DFT results

We ran r2SCAN+rVV10 on half-Heusler YPtSb(110) deposited on rock-salt NaI(110), fit 3 and found that its work of separation is 1.02 J/m², its shortest distance across is 3.06 Å and its interface dipole is 0.931 eV.
When Fd-3m HfW2(100) on Pm-3n Nb3Au(100) is calculated with r2SCAN+rVV10, the work of separation is 6.61 J/m², the shortest distance across is 2.76 Å and the contact potential is 0.351 eV.
We ran r2SCAN+rVV10 on cubic Mo3Ge(100) deposited on β-W(100) and found that its work of separation is 7.01 J/m², its shortest distance across is 2.49 Å and its contact potential is -1.04 eV.
We ran r2SCAN+rVV10 on Fm-3m SrTe(100) on Pnma MoO3(100) and found that its work of separation is 0.446 J/m², its shortest distance across is 2.51 Å and its interface dipole is -1.85 eV.
We ran r2SCAN+rVV10 on cubic TlBr(100) deposited on orthorhombic SrBi2Ta2O9(100) and found that its work of separation is 0.355 J/m², its shortest distance across is 2.72 Å and its interface dipole is -0.892 eV.
When orthorhombic PdS2(001) deposited on cubic GaAs(110), fit 2 is calculated with r2SCAN+rVV10, the work of separation is 0.266 J/m², the shortest distance across is 3.33 Å and the interface dipole is 0.0677 eV.
When Fm-3m Pt(111) on P-3m1 Co2AlSi2(0001), fit 4 is calculated with r2SCAN+rVV10, the work of separation is 4.43 J/m², the shortest distance across is 2.23 Å and the contact potential is 0.668 eV.
When hexagonal Ti2AlC(0001) deposited on orthorhombic ZrTe5(010) is calculated with r2SCAN+rVV10, the work of separation is 2.27 J/m², the shortest distance across is 2.66 Å and the contact potential is 0.288 eV.
We ran r2SCAN+rVV10 on Pm-3m PrMg(100) on P42/nmc ZrO2(001) (remark: this method failed a lab check: work of separation) and found that its work of separation is 1.54 J/m².
When P63/mmc AlTi4N3(0001) on F-43m InAs(111)A is calculated with r2SCAN+rVV10 (remark: this method failed a lab check: work of separation), the work of separation is 3.25 J/m².
We ran r2SCAN+rVV10 on delafossite CuCrO2(01-12) deposited on tetragonal InGaP2(100) [zincblende (110)] and found that its work of separation is 0.723 J/m², its shortest distance across is 2.27 Å and its interface dipole is -0.130 eV.
When Pa-3 MgSe2(100) on Pm-3m SrTiO3(100) is calculated with r2SCAN+rVV10, the work of separation is 0.592 J/m², the shortest distance across is 2.02 Å and the interface dipole is 0.880 eV.
We ran r2SCAN+rVV10 on P2/c MgWO4(010) on F-43m CdTe(110) and found that its work of separation is 0.227 J/m², its shortest distance across is 2.63 Å and its interface dipole is -0.0538 eV.
When tetragonal TiAl3(112) deposited on tetragonal Bi2O2Se(112) is calculated with r2SCAN+rVV10 (remark: this method failed a lab check: work of separation), the work of separation is 1.16 J/m².
When cubic ScSe(100) deposited on cubic LaN(100) is calculated with r2SCAN+rVV10 (remark: this method failed a lab check: work of separation), the work of separation is 1.96 J/m².
We ran r2SCAN+rVV10 on tetragonal Ba4As2O(101) deposited on orthorhombic AlGaN2(010) [wurtzite (10-10)], fit 2 and found that its work of separation is 1.54 J/m², its shortest distance across is 2.53 Å and its interface dipole is -2.66 eV.